Relaxed structures from a DFT study of Fe on Ga's site at the As core of the Frank partial of vacancy type in GaAs (F-43m)

They can include metastable forms and reference structures, such as a clean host or a free molecule. Learned potentials proposed many of the starting structures, and made any amorphous part.

The defect in the dipole's cell (As308FeGa307, net moment 5 μB), relaxed in r2SCAN:
616
Lattice="21.3215 -21.2769 -1.8854 20.0624 21.2769 1.9412 0 0 16.0337" pbc="T T T"
Ga 26.302 -11.053 0.039
As 26.298 -8.592 0.037
Ga 28.545 -7.622 0.013
As 33.069 -7.451 0.032
Ga 7.865 -6.643 0.045
As 28.514 -5.211 0.023
Ga 24.01 -4.547 0.04
As 7.914 -4.173 0.034
Ga 30.554 -3.879 0.034
Ga 10.275 -3.613 -0.032
Ga 3.347 -2.959 0.032
As 24.097 -2.112 0.038
Ga 29.539 -1.699 0.034
Ga 26.36 -1.227 0.021
As 3.487 -0.476 0.043
As 19.105 -18.34 0.094
Ga 21.494 -17.578 0.1
As 21.592 -15.116 0.078
Ga 23.955 -14.343 0.072
Ga 16.949 -14.099 0.078
As 23.978 -11.879 0.056
As 17.004 -11.633 0.071
Ga 19.351 -10.947 0.066
Ga 12.431 -10.403 0.078
As 19.38 -8.496 0.062
As 12.446 -7.947 0.089
Ga 21.704 -7.755 0.053
Ga 14.812 -7.38 0.058
Ga 35.272 -6.257 0.051
As 21.707 -5.308 0.052
As 14.84 -4.944 0.059
Ga 17.187 -4.319 0.064
As 35.278 -3.731 0.05
Ga 37.635 -2.848 0.056
As 17.236 -1.898 0.085
Ga 19.553 -1.167 0.065
Ga 12.695 -0.575 0.101
As 37.707 -0.352 0.051
Ga 14.939 2.127 0.218
As 12.6 1.739 0.928
Ga 9.495 7.544 1.805
As 7.369 6.167 1.947
As 14.101 7.671 1.922
As 9.543 10.011 1.883
As 16.31 11.035 1.95
Ga 11.686 11.335 1.915
As 27.491 -11.803 2.05
Ga 29.707 -10.638 2.03
As 29.771 -8.168 2.033
Ga 25.156 -7.773 2.042
Ga 31.893 -6.776 2.039
As 25.152 -5.32 2.042
Ga 27.411 -4.389 2.026
As 31.888 -4.265 2.039
As 4.499 -3.839 2.034
Ga 6.886 -3.173 2.034
Ga 34.053 -2.929 2.047
As 27.724 -1.957 2.028
Ga 22.99 -1.249 2.046
As 7.157 -0.664 2.019
As 34.064 -0.301 2.041
Ga 4.8 0.312 2.02
Ga 31.872 0.994 2.03
As 22.983 1.179 2.041
Ga 25.293 1.952 2.031
As 4.944 2.811 2.005
As 32.155 3.477 2.022
Ga 7.343 3.588 2.028
Ga 34.54 4.033 2.024
As 25.298 4.359 2.022
As 18.531 4.532 2.045
Ga 27.644 4.925 2.02
Ga 20.821 5.308 2.026
As 34.654 6.519 2.013
As 27.726 7.358 2.005
As 20.851 7.746 1.989
Ga 30.105 7.862 2.009
Ga 23.164 8.481 1.995
Ga 16.344 8.594 1.961
As 30.127 10.318 2
As 23.19 10.924 1.982
Ga 25.529 11.603 1.989
Ga 18.615 11.87 1.964
As 25.563 14.05 1.979
As 18.637 14.325 1.955
Ga 20.976 15.105 1.967
As 21.04 17.564 1.96
As 22.683 -18.407 2.109
Ga 17.936 -17.488 2.096
As 25.142 -15.153 2.08
As 18.065 -15.009 2.083
Ga 20.428 -14.277 2.081
Ga 27.499 -14.31 2.063
As 20.483 -11.813 2.07
As 13.549 -11.336 2.071
Ga 22.822 -11.048 2.06
Ga 15.901 -10.713 2.074
As 22.844 -8.588 2.055
As 15.922 -8.26 2.072
As 8.959 -7.571 2.055
Ga 18.27 -7.618 2.067
Ga 11.307 -6.963 2.063
As 18.291 -5.179 2.069
As 11.321 -4.478 2.068
Ga 20.607 -4.452 2.059
Ga 13.727 -4.102 2.069
As 20.681 -2.014 2.06
As 13.698 -1.705 2.079
Ga 16.075 -1.062 2.081
Ga 38.947 0.458 2.053
As 16.263 1.329 2.082
Ga 18.527 2.103 2.055
Ga 13.998 5.28 2.113
As 11.606 4.71 2.562
As 12.743 1.56 3.454
As 10.867 6.868 3.686
Ga 12.903 8.287 3.905
As 12.894 10.723 3.924
As 15.148 14.258 3.943
As 17.5 17.603 3.949
As 26.289 -8.588 4.048
As 12.448 -7.94 4.042
Ga 28.521 -7.586 4.027
As 33.074 -7.453 4.039
As 28.5 -5.186 4.037
Ga 24.014 -4.548 4.049
Ga 30.553 -3.877 4.041
As 35.278 -3.728 4.049
Ga 3.348 -2.962 4.03
Ga 29.539 -1.697 4.018
Ga 26.366 -1.232 4.044
As 3.491 -0.479 4.002
Ga 1.157 0.398 3.998
As 30.532 0.5 4.039
Ga 35.357 0.519 4.038
As 26.395 1.149 4.044
Ga 21.859 2.02 4.048
Ga 15.052 2.125 4.015
As 8.506 2.596 4.036
As 35.616 3.051 4.033
Ga 3.757 3.647 4.009
As 28.734 4.117 4.043
As 21.911 4.454 4.036
Ga 31.122 4.479 4.038
Ga 24.219 5.192 4.042
Ga 17.419 5.361 4.046
As 31.212 6.936 4.018
Ga 33.577 7.481 4.02
As 24.273 7.621 4.001
As 17.45 7.793 3.983
Ga 26.613 8.274 3.988
Ga 19.744 8.591 3.994
As 26.643 10.707 3.987
As 19.753 11.039 3.974
Ga 29.017 11.246 4
Ga 15.131 11.781 3.951
Ga 22.078 11.797 3.983
As 22.12 14.254 3.973
Ga 24.472 14.965 3.984
Ga 17.466 15.134 3.957
Ga 19.867 18.401 3.959
As 19.964 20.878 3.951
As 19.106 -18.341 4.104
Ga 21.494 -17.583 4.111
As 21.587 -15.119 4.088
Ga 23.947 -14.347 4.079
Ga 16.946 -14.104 4.084
As 23.97 -11.881 4.066
As 17.003 -11.638 4.076
Ga 26.289 -11.05 4.051
Ga 19.35 -10.949 4.074
Ga 12.437 -10.394 4.059
As 19.381 -8.498 4.069
Ga 21.706 -7.756 4.06
Ga 14.812 -7.369 4.084
Ga 7.857 -6.645 4.058
Ga 35.274 -6.254 4.056
As 21.711 -5.31 4.06
As 14.835 -4.931 4.091
Ga 17.185 -4.32 4.076
As 7.897 -4.175 4.06
Ga 37.636 -2.845 4.064
As 24.101 -2.113 4.051
As 17.236 -1.899 4.067
Ga 19.553 -1.163 4.056
Ga 12.697 -0.752 4.132
As 37.706 -0.349 4.055
Ga 8.201 0.114 4.149
As 19.558 1.268 4.088
As 15.152 4.522 4.094
Ga 10.262 -3.639 4.171
Fe 10.929 3.054 4.199
As 10.335 -1.218 4.804
Ga 28.61 1.826 4.799
As 9.621 9.865 5.845
As 7.409 6.129 5.928
Ga 9.665 7.294 5.878
Ga 11.683 11.327 5.924
Ga 27.514 -14.332 6.047
As 27.506 -11.817 6.039
Ga 29.733 -10.665 5.956
As 29.777 -8.185 6.006
Ga 31.891 -6.776 6.038
Ga 27.412 -4.383 6.047
As 31.887 -4.261 6.047
As 4.454 -3.866 6.043
As 27.743 -1.953 6.045
Ga 4.648 0.33 6.037
Ga 31.932 0.873 6.04
As 22.941 1.167 6.049
Ga 25.221 1.911 6.039
As 4.957 2.809 6.021
As 32.152 3.413 6.031
Ga 7.393 3.58 6.013
Ga 34.525 4.023 6.036
As 25.34 4.34 6.028
Ga 27.67 5.06 6.025
Ga 20.806 5.296 6.041
As 34.651 6.511 6.027
As 27.711 7.456 6.012
As 14.026 7.607 5.95
As 20.859 7.737 5.998
Ga 30.107 7.881 6.016
Ga 23.171 8.48 6.003
Ga 16.277 8.552 5.976
As 30.133 10.334 6.008
As 23.189 10.921 5.99
As 16.296 11.008 5.962
Ga 25.533 11.581 5.997
Ga 18.601 11.856 5.974
As 25.56 14.033 5.991
As 18.63 14.317 5.964
Ga 20.97 15.099 5.973
As 21.039 17.56 5.964
As 22.688 -18.408 6.121
Ga 17.934 -17.487 6.104
As 25.147 -15.154 6.079
As 18.062 -15.007 6.092
Ga 20.424 -14.276 6.089
As 20.481 -11.812 6.079
As 13.538 -11.315 6.078
Ga 22.818 -11.045 6.069
Ga 15.899 -10.728 6.08
As 22.844 -8.586 6.065
As 15.924 -8.282 6.076
Ga 25.155 -7.768 6.053
As 8.97 -7.581 6.062
Ga 18.268 -7.627 6.075
Ga 11.355 -7.101 6.074
As 25.153 -5.316 6.054
As 18.289 -5.191 6.075
As 11.404 -4.674 6.074
Ga 20.604 -4.46 6.065
Ga 13.737 -4.017 6.096
Ga 6.818 -3.2 6.059
Ga 34.068 -2.945 6.055
As 20.658 -2.025 6.065
As 13.842 -1.567 6.132
Ga 22.971 -1.261 6.054
Ga 16.194 -1.033 6.092
As 6.889 -0.683 6.073
As 34.125 -0.332 6.05
Ga 38.956 0.456 6.062
As 16.055 1.372 6.12
Ga 18.392 2.118 6.078
As 18.501 4.543 6.066
Ga 13.92 5.177 6.085
As 11.789 3.989 6.161
As 10.328 -1.225 7.331
Ga 28.611 1.828 7.273
As 10.899 6.773 7.868
Ga 12.803 8.291 7.925
As 12.896 10.731 7.934
Ga 26.301 -11.051 8.043
Ga 28.545 -7.619 8.028
As 28.514 -5.209 8.041
Ga 10.264 -3.652 7.978
Ga 3.346 -2.964 8.05
Ga 26.364 -1.227 8.038
Ga 8.252 0.123 7.976
Ga 1.152 0.398 8.04
As 30.531 0.5 8.038
As 26.396 1.153 8.033
As 35.616 3.048 8.04
Ga 3.765 3.647 8.012
As 28.734 4.123 8.012
As 21.919 4.45 8.038
Ga 31.123 4.48 8.019
Ga 24.224 5.19 8.015
As 31.211 6.938 8.019
Ga 33.572 7.495 8.025
As 24.27 7.619 8.013
As 17.448 7.791 7.984
Ga 26.61 8.269 8.033
Ga 19.743 8.584 7.994
As 26.638 10.701 8.013
As 19.748 11.032 7.981
Ga 29.01 11.242 8.011
Ga 15.126 11.791 7.957
Ga 22.072 11.788 7.991
As 22.105 14.241 7.981
As 15.149 14.269 7.952
Ga 24.452 14.945 7.988
Ga 17.467 15.14 7.964
As 17.504 17.609 7.957
Ga 19.876 18.406 7.967
As 19.989 20.883 7.959
As 19.104 -18.34 8.111
Ga 21.491 -17.578 8.115
As 21.588 -15.116 8.092
Ga 23.95 -14.341 8.078
Ga 16.947 -14.099 8.095
As 23.977 -11.877 8.068
As 17.003 -11.634 8.088
Ga 19.35 -10.948 8.083
Ga 12.43 -10.406 8.095
As 26.298 -8.59 8.051
As 19.381 -8.497 8.079
As 12.445 -7.951 8.105
Ga 21.705 -7.756 8.07
Ga 14.812 -7.39 8.076
As 33.069 -7.439 8.053
Ga 7.859 -6.655 8.062
Ga 35.273 -6.252 8.07
As 21.709 -5.31 8.069
As 14.843 -4.956 8.076
Ga 24.012 -4.547 8.058
Ga 17.19 -4.331 8.082
As 7.899 -4.188 8.053
Ga 30.555 -3.88 8.053
As 35.278 -3.727 8.069
Ga 37.636 -2.846 8.074
As 24.1 -2.112 8.055
As 17.244 -1.91 8.102
Ga 29.541 -1.699 8.052
Ga 19.56 -1.171 8.082
Ga 12.631 -0.691 8.099
As 3.484 -0.48 8.065
As 37.707 -0.351 8.068
Ga 35.357 0.517 8.063
As 19.565 1.26 8.05
Ga 21.864 2.017 8.054
As 8.548 2.653 8.062
As 15.083 4.55 8.118
Ga 17.379 5.362 8.071
Ga 14.985 2.16 8.207
Ga 10.924 3.515 8.365
As 12.637 1.65 8.92
Ga 9.544 7.555 9.709
As 7.405 6.165 9.939
As 14.088 7.695 9.921
As 9.55 10.023 9.886
Ga 11.684 11.35 9.928
Ga 27.491 -14.308 10.037
Ga 29.702 -10.638 10.027
As 29.77 -8.168 10.05
Ga 27.412 -4.39 10.045
As 27.725 -1.958 10.048
Ga 4.798 0.308 10.044
Ga 31.872 0.994 10.047
Ga 25.295 1.952 10.048
As 4.976 2.809 10.028
As 32.154 3.477 10.039
Ga 7.389 3.591 10.041
Ga 34.539 4.033 10.041
As 25.299 4.358 10.038
Ga 27.645 4.925 10.036
Ga 20.819 5.305 10.038
As 34.653 6.519 10.031
As 27.725 7.358 10.022
As 20.846 7.743 10.01
Ga 30.104 7.861 10.025
Ga 23.161 8.477 10.014
Ga 16.336 8.593 9.985
As 30.125 10.318 10.017
As 23.186 10.919 10
As 16.311 11.036 9.966
Ga 25.525 11.596 10.007
Ga 18.614 11.869 9.982
As 25.557 14.042 9.996
As 18.636 14.325 9.973
Ga 20.974 15.103 9.984
As 21.039 17.562 9.977
As 22.682 -18.407 10.121
Ga 17.934 -17.488 10.112
As 25.136 -15.151 10.082
As 18.065 -15.009 10.099
Ga 20.428 -14.276 10.096
As 20.483 -11.812 10.086
As 27.488 -11.803 10.054
As 13.548 -11.336 10.089
Ga 22.822 -11.047 10.074
Ga 15.901 -10.715 10.092
As 22.845 -8.588 10.071
As 15.923 -8.263 10.092
Ga 25.157 -7.773 10.057
As 8.957 -7.574 10.074
Ga 18.271 -7.622 10.085
Ga 11.306 -6.972 10.082
Ga 31.893 -6.777 10.06
As 25.153 -5.321 10.059
As 18.293 -5.184 10.088
As 11.316 -4.486 10.086
Ga 20.609 -4.455 10.076
As 31.887 -4.266 10.06
Ga 13.723 -4.122 10.082
As 4.491 -3.85 10.053
Ga 6.877 -3.197 10.065
Ga 34.053 -2.929 10.066
As 20.686 -2.017 10.077
As 13.697 -1.718 10.09
Ga 22.994 -1.251 10.064
Ga 16.08 -1.075 10.086
As 7.142 -0.695 10.066
As 34.064 -0.301 10.059
Ga 38.946 0.457 10.071
As 22.986 1.177 10.06
As 16.24 1.321 10.094
Ga 18.516 2.103 10.069
As 18.525 4.531 10.053
Ga 13.968 5.305 10.14
As 11.552 4.754 10.537
As 12.71 1.539 11.413
As 10.825 6.914 11.669
Ga 12.896 8.284 11.915
As 12.889 10.72 11.939
Ga 28.522 -7.591 12.046
Ga 3.346 -2.964 12.049
Ga 29.538 -1.697 12.036
As 3.491 -0.48 12.023
Ga 1.155 0.397 12.016
Ga 15.04 2.14 12.028
Ga 3.756 3.65 12.014
As 21.909 4.452 12.049
As 31.212 6.936 12.035
Ga 33.576 7.481 12.038
As 24.273 7.62 12.018
As 17.443 7.789 12.004
Ga 26.612 8.272 12.005
Ga 19.739 8.588 12.016
As 26.642 10.705 12.005
As 19.749 11.035 11.993
Ga 29.016 11.244 12.019
Ga 15.129 11.777 11.968
Ga 22.074 11.793 12.002
As 22.115 14.248 11.991
As 15.147 14.255 11.961
Ga 24.467 14.957 12.002
Ga 17.464 15.131 11.974
As 17.499 17.601 11.967
Ga 19.866 18.399 11.977
As 19.962 20.876 11.969
As 19.104 -18.341 12.119
Ga 21.491 -17.582 12.123
As 21.588 -15.119 12.102
Ga 23.949 -14.345 12.091
Ga 16.947 -14.105 12.102
As 23.97 -11.88 12.081
As 17.004 -11.638 12.094
Ga 26.289 -11.052 12.061
Ga 19.351 -10.95 12.091
Ga 12.438 -10.393 12.078
As 26.29 -8.59 12.064
As 19.382 -8.498 12.088
As 12.448 -7.938 12.063
Ga 21.707 -7.758 12.078
As 33.075 -7.463 12.061
Ga 14.811 -7.367 12.101
Ga 7.858 -6.647 12.081
Ga 35.274 -6.259 12.075
As 21.712 -5.311 12.078
As 28.501 -5.19 12.056
As 14.833 -4.926 12.111
Ga 24.015 -4.55 12.066
Ga 17.185 -4.32 12.09
As 7.897 -4.176 12.089
Ga 30.552 -3.877 12.061
As 35.278 -3.732 12.067
Ga 37.634 -2.848 12.081
As 24.101 -2.115 12.07
As 17.236 -1.898 12.078
Ga 19.553 -1.163 12.068
Ga 26.365 -1.233 12.062
Ga 12.687 -0.778 12.136
As 37.704 -0.351 12.072
As 30.532 0.499 12.056
Ga 35.356 0.519 12.055
As 26.396 1.148 12.061
As 19.549 1.268 12.101
Ga 21.853 2.019 12.061
As 8.542 2.609 12.078
As 35.615 3.05 12.05
As 28.734 4.116 12.06
As 15.158 4.53 12.089
Ga 31.122 4.478 12.056
Ga 24.218 5.19 12.057
Ga 17.427 5.359 12.059
Ga 10.262 -3.646 12.194
Ga 8.236 0.105 12.169
Ga 10.992 3.166 12.286
As 10.342 -1.224 12.832
Ga 28.611 1.826 12.816
Ga 9.568 7.317 13.815
As 7.353 6.141 13.926
As 9.606 9.872 13.856
Ga 11.687 11.315 13.943
Ga 29.725 -10.677 13.984
As 29.779 -8.195 14.025
As 4.947 2.817 14.024
As 32.152 3.413 14.048
As 25.338 4.34 14.044
Ga 27.669 5.059 14.042
As 34.651 6.511 14.045
As 13.991 7.535 13.953
As 27.712 7.456 14.029
As 20.861 7.735 14.015
Ga 30.108 7.881 14.033
Ga 16.249 8.521 13.997
Ga 23.172 8.48 14.021
As 30.134 10.334 14.026
As 23.19 10.921 14.007
As 16.282 10.984 13.978
Ga 25.533 11.581 14.015
Ga 18.591 11.844 13.992
As 25.561 14.033 14.009
As 18.624 14.307 13.981
Ga 20.966 15.094 13.991
As 21.037 17.556 13.982
As 22.68 -18.407 14.132
Ga 17.936 -17.486 14.121
As 25.14 -15.152 14.097
As 18.065 -15.007 14.109
Ga 20.429 -14.276 14.106
Ga 27.501 -14.32 14.077
As 20.483 -11.812 14.097
As 27.496 -11.813 14.058
As 13.539 -11.315 14.096
Ga 22.821 -11.047 14.088
Ga 15.899 -10.726 14.097
As 22.844 -8.587 14.083
As 15.923 -8.279 14.094
Ga 25.156 -7.771 14.071
As 8.974 -7.579 14.081
Ga 18.268 -7.623 14.091
Ga 11.358 -7.092 14.094
Ga 31.891 -6.78 14.057
As 25.153 -5.318 14.071
As 18.286 -5.187 14.092
As 11.406 -4.662 14.101
Ga 20.602 -4.458 14.081
Ga 27.411 -4.384 14.064
As 31.888 -4.265 14.064
Ga 13.737 -3.995 14.114
As 4.465 -3.854 14.061
Ga 6.83 -3.171 14.086
Ga 34.068 -2.947 14.072
As 20.653 -2.023 14.081
As 27.741 -1.954 14.063
Ga 22.967 -1.26 14.07
Ga 16.195 -1.021 14.098
As 6.917 -0.641 14.107
As 34.124 -0.333 14.067
Ga 4.658 0.336 14.051
Ga 38.954 0.455 14.078
Ga 31.931 0.873 14.057
As 22.938 1.167 14.062
As 16.039 1.382 14.141
Ga 25.219 1.912 14.053
Ga 18.378 2.117 14.09
Ga 7.369 3.599 14.055
Ga 34.525 4.023 14.053
As 18.505 4.541 14.081
Ga 13.896 5.089 14.087
Ga 20.807 5.294 14.056
As 13.843 -1.544 14.152
As 12.123 3.424 14.394
Ga 28.609 1.828 15.29
As 10.378 -1.181 15.361
As 10.721 6.838 15.87
Ga 8.324 0.212 15.986
As 26.394 1.153 16.049
Ga 3.753 3.65 16.022
As 28.733 4.122 16.029
Ga 31.122 4.48 16.036
Ga 24.223 5.19 16.032
As 31.212 6.938 16.036
Ga 33.572 7.495 16.042
As 24.273 7.62 16.029
As 17.45 7.786 15.996
Ga 12.831 8.204 15.955
Ga 19.744 8.586 16.007
As 12.875 10.667 15.953
As 26.641 10.703 16.03
As 19.75 11.033 15.997
Ga 29.013 11.243 16.029
Ga 15.11 11.76 15.974
Ga 22.074 11.792 16.007
As 15.14 14.247 15.969
As 22.11 14.246 15.998
Ga 24.459 14.954 16.006
Ga 17.46 15.129 15.981
As 17.5 17.601 15.974
Ga 19.872 18.402 15.984
As 19.987 20.88 15.975
Ga 1.153 0.398 16.053
As 30.53 0.5 16.055
Ga 35.357 0.517 16.079
As 19.563 1.264 16.061
Ga 21.862 2.018 16.067
As 8.584 2.815 16.079
As 35.617 3.048 16.057
As 15.114 4.528 16.127
As 21.917 4.451 16.056
Ga 17.389 5.356 16.092
Ga 26.612 8.271 16.05
Ga 10.761 4.319 16.202
